## rock-salt CaSe in Fm-3m
r²SCAN's harmonic phonons, and in part a learned potential's expansion of a structure that it relaxed and DFT didn't results
zero-point shift of the gap, with r2SCAN's phonons: -90 meV
shift of the gap at 300 K from the static crystal's, with r2SCAN's phonons: -119 meV
change of the gap with temperature near 300 K, with r2SCAN's phonons: -0.198 meV/K